SiC (space group P63mc), interstitial O at the C core of the basal 90° Shockley partial, 4H polytype, Burgers vector 1/3⟨1-100⟩, line along ⟨11-20⟩, glide plane (0001), core structure: glide set, with the single-period reconstruction, one defect per 12.3 Å of line | r²SCAN (remark: this method missed its lab check in Si; the core shifts or is rebuilt, so it depends on the defects' spacing) | defect–dislocation binding energy at midgap E$_{F}$, q = +1 at the core and q = 0 in the bulk, positive for attraction: 4.94 eV | binding energy to the dislocation in charge state 0 (positive = attractive): 4.52 eV
amorphous Ga-Zn mixed oxide with a molar Ga-to-Zn ratio of 1:1, O atom (bonded to 2 Ga and 1 Zn; 3.40 Å from the defect) at interstitial H (charge +1; as a hydroxyl; nearest metals Ga at 2.4 Å, Zn at 2.6 Å, Ga at 2.7 Å, Zn at 2.9 Å and Ga at 3.1 Å) | HSE06 on r²SCAN geometries (remark: such values missed their lab check; a learned potential made the glass) | ¹⁷O quadrupole coupling constant (C_Q): 5.60 MHz
amorphous In-Ga mixed oxide with a molar In-to-Ga ratio of 1:5, O atom (bonded to 1 In and 2 Ga; 2.38 Å from the defect) at an O vacancy with one H 2.9 Å away (charge -1; as H on metal; the missing O was bonded to 4 Ga; the metals nearest to the vacant site are Ga at 1.4 Å, Ga at 1.5 Å, Ga at 2.4 Å, Ga at 3.5 Å and Ga at 3.8 Å) | HSE06 on r²SCAN geometries (remark: such values missed their lab check; a learned potential made the glass; metals trap two of the electrons, and in HSE06 such forms are almost never as stable as charge +1) | ¹⁷O quadrupole coupling constant (C_Q): 5.13 MHz
amorphous InGaZnO4 with 6.9 OH per nm², band of the Si-H stretch of SiH3 bonded to O (the highest in wavenumber of 3 such; one mode per cell) at the reacting site after the step O-H* + SiH3(NiPr2) → O-SiH3* + HNiPr2, 1.2 nm² cell | GGA-PBEsol (remark: one small patch, and a learned potential made the glass; the product may have lower forms) | average interatomic distance in the bonds that stretch: 1.496 Å
amorphous In-Ga mixed oxide with a molar In-to-Ga ratio of 1:2, O atom (bonded to 1 In and 3 Ga at 1.88 to 2.39 Å), defect-free, quenched sample 3 | r²SCAN with semicore states (remark: such values missed their lab check; a learned potential made the glass) | ¹⁷O quadrupole coupling constant (C_Q): 2.62 MHz
Zn on Ta's site in amorphous Ta40W35Si25, mean over sites | PBEsol on r²SCAN geometries (remark: not checked against measurements; a learned potential made the glass; only 1 site gave a value; sites were chosen for an easy hop of the host's atom) | defect-pair binding energy with a neighbouring V_Ta (positive: attractive, negative: repulsive): 0.13 eV | ΔE‡ for the hop into a neighboring Ta vacancy: 0.11 eV | activation energy offset from tantalum self-diffusion by vacancy hopping (migration energy difference minus vacancy binding energy): -0.43 eV
Si-Ge bond oxidation by H$_{2}$O$_{2}$ + HCl in water (SiGe, cluster model Si(GeH$_{3}$)$_{3}$-GeH$_{3}$), 3 further explicit waters, etchant at 1 mol/L, its parts already together, one-step oxidation | LC-ωPBE-D3(BJ)/SMD//B3LYP-D4 (remark: this method missed its lab check; ωB97M-V's barriers for Ge and SiGe are far above those from measured etch rates) | Δ‡G at 25 °C (greatest increase from the reactants or any preceding local minimum): 178.8 kJ/mol | log₁₀(k$_{TST}$/s⁻¹) per bond (25 °C, [preassociated etchant] = 1 M): -18.5
SiI$_{2}$ on the Si-terminated (110) surface of Mo$_{3}$Si precovered with 4.4 Cl/nm², 1.35 nm² cell | RPBE//rev-vdW-DF2 (remark: the same calculation in rev-vdW-DF2 missed its lab check on clean surfaces) | E$_{ads}$ (negative if bound): -1.76 eV
atomic I adsorbed on Al-terminated Al3Ta(110) precovered with 6.5 I per nm², 1.4 nm² cell | rev-vdW-DF2 (remark: this method missed its lab check on clean surfaces; the layer rearranges into a higher form than its reference, and a lower one may exist; an adsorbed state may be short-lived; the layer has a lower arrangement that the search missed) | E$_{ads}$ (negative if bound): -1.55 eV | ΔE$_{ads}$ relative to the clean surface (positive = weaker adsorption): 1.34 eV
non-crystalline In–Ga–Zn oxide with [In]:[Ga]:[Zn] = 1:2:1, O atom (bonded to 2 Ga and 1 Zn; 3.40 Å from the defect) at an O vacancy (charge +2; the missing O was bonded to 2 In and 1 Ga; nearest metals Ga at 2.4 Å, In at 2.4 Å, In at 2.4 Å, Zn at 3.0 Å and In at 3.6 Å) | LAK on r²SCAN geometries (remark: such values missed their lab check; a learned potential made the glass) | ¹⁷O quadrupole coupling constant (C_Q): 4.13 MHz
Si–O bond cleavage in SiF$_{3}$-OSiH$_{3}$ (a cluster model of SiO$_{2}$) by F⁻ in aqueous solution, 2 further explicit waters, etchant at 1 mol/L, associative path | ωB97M-V/SMD//B3LYP-D4 (remark: this method missed its lab check) | relative electronic energy of the product complex (separated reactants set to zero): -102.2 kJ/mol
MoO$_{2}$Cl$_{2}$ molecule adsorbed on the bare (001) facet of W$_{2}$N in the tetragonal β-Mo$_{2}$N structure, coverage 0.68 per nm², intact | rev-vdW-DF2 (remark: the surface is metastable, as it has a lower form) | min. d(O–W), adsorbate O to surface W: 1.95 Å
B diffusion along the Σ5 (001) twist grain boundary in bcc Mo | GGA-PBEsol (remark: the same calculation in r2SCAN missed its lab check) | diffusion activation energy along [310], including any defect formation: 1.81 eV | diffusion activation energy along [$\bar{1}$30], including any defect formation: 1.81 eV | activation energy in the easiest direction minus the bulk value: 0.57 eV | activation energy in the easiest direction minus the bulk value, plus the segregation energy: -2.79 eV
HfO2 (space group Pca21), Sc on Hf's site next to Ti on Hf's site, charge 0, spin 1/2, about C1 symmetry, nucleus: Ti with 7 O at 1.98 to 2.28 Å, part of the defect, 2.03 Å from the atom with the most spin | PBEsol on HSE06 geometries (remark: a lower, rearranged state exists; the electron may be partly the host's own) | atomic spin population (Voronoi partitioning): -0.030 electrons
Pd (space group Fm-3m), in tension along [100], other stresses relaxed | RPBE (remark: past the first instability in r2SCAN) | true tensile stress at 22.5% strain: 17.8 GPa | true tensile stress at 25% strain: 18.8 GPa | true tensile stress at 27.5% strain: 19.6 GPa | true tensile stress at 30% strain: 20.1 GPa | true tensile stress at 32.5% strain: 20.3 GPa | true tensile stress at 35% strain: 20.4 GPa
cubic Rh (space group Fm$\bar{3}$m), solute Al on the (111) surface, unreconstructed, with the B step (close-packed, with a triangular microfacet), on the vicinal (332) surface with terraces 12.3 Å wide, one Al per 8.0 Å of step, with Al in place of a top-layer Rh atom in the terrace's middle | GGA-PBEsol | perpendicular distance d$_{⊥}$ above the bulk-terminated terrace: 0.01 Å | minimum Al-Rh distance: 2.66 Å
monoclinic ZrO$_{2}$, substitutional palladium impurity at the zirconium site, net spin 2 μB at charge +2 and 1 μB at charge +1, in a metastable form at charge +2 | HISS (remark: the same atoms are lower as another defect; the host itself traps this carrier about as well; this method missed its lab check) | (+2/+1) charge transition level above the VBM: 0.75 eV | (+2/+1) charge transition level below the CBM: 5.39 eV
adsorbed WOF$_{4}$ on tetragonal WSi$_{2}$(112) (Si termination, 14.5 F/nm² preadsorbed), 1.24 nm² cell | rev-vdW-DF2 (remark: this method missed its lab check on clean surfaces; the surface itself rearranges; the layer has a lower arrangement that the search missed; may include a further rebuilding of the surface; it binds differently on the clean surface) | ΔE$_{ads}$ relative to the clean surface (positive = weaker adsorption): 0.05 eV
Ru(tmm)(CO)3 adsorbed on Al-terminated RuAl(100) precovered with 22.3 Ru per nm², 1.61 nm² cell, tmm: trimethylenemethane | optB88-vdW//rev-vdW-DF2 (remark: the same calculation in rev-vdW-DF2 missed its lab check on clean surfaces; an adsorbed state may be short-lived; it may split as it lands; the search may have missed a lower arrangement of the layer; it binds differently on the clean surface) | ΔE$_{ads}$ relative to the clean surface (positive = weaker adsorption): -3.55 eV
SiCl$_{4}$* on Co/Si-terminated CoSi(100) bearing 3.2 pre-adsorbed N,N′-dimethylacetamidinate (Me-amd) ligands per nm², 1.56 nm² cell, Me-amd: N,N'-dimethylacetamidinate | rev-vdW-DF2 (remark: this method missed its lab check on clean surfaces; the layer has a lower arrangement that the search missed) | E$_{ads}$ (negative if bound): -0.47 eV
clean (111) facet of bixbyite-structured In$_{2}$O$_{3}$, surface In atom (bonded to 5 O, and to Cl of the adsorbate; 0.9 Å below the adsorbate-free surface's top heavy atom; one of 2 alike) beside reacted Cl2 (split into Cl (on O) and Cl (on In)), coverage 0.56 per nm² | r²SCAN ΔSCF on r²SCAN+rVV10 geometries (remark: its lab check passed, but had no case like this; other products may be lower) | ΔBE(In 3d5/2) vs. the substrate peak: 0.23 eV | ΔBE_initial(In 3d5/2) vs. substrate peak: 0.14 eV | final-state contribution to the In 3d5/2 core-level shift relative to the substrate peak: 0.09 eV
V_O–F complex near the Ge(001)/Al$_{2}$O$_{3}$ interface, 0.4 Å into the amorphous Al2O3 from interface 1, the upper (001) face of Ge against Al2O3 | r²SCAN (remark: one site in one model; one charge is only metastable; includes a wider rearrangement of the stack; its depth differs with its charge; the same calculation in HSE06 missed its lab check) | ε(-1/-2) − E$_{VBM}$, Ge: 0.74 eV | ε(-1/-3) − E$_{VBM}$, Ge: 0.64 eV
crystalline BP (F-43m) containing 6.25 Sn_B impurities per hundred B sites (2.7×10²¹ cm⁻³), periodic array of neutral dopants, at the undoped r2SCAN lattice, no spin-orbit coupling | LAK on r²SCAN geometries (remark: the same calculation in HSE06 missed its lab check) | theoretical doped-minus-undoped band gap difference using the host-like band edges: -0.334 eV
aluminum nitride AlN, substitutional scandium impurity at the aluminum site neighboring an aluminum vacancy, charge -1, spin 1, about Cs symmetry, nucleus: N with 4 Al at 1.89 to 1.90 Å, 2.91 Å from the atom with the most spin, mean of 2 alike | HSE | smallest-magnitude principal value of the ¹⁴N hyperfine tensor: 0.85 MHz | intermediate-magnitude principal value of the ¹⁴N hyperfine tensor: 0.85 MHz | ¹⁴N hyperfine A-tensor eigenvalue with the largest absolute value: 3.61 MHz | core-polarization correction to the ¹⁴N Fermi-contact hyperfine coupling: -0.82 MHz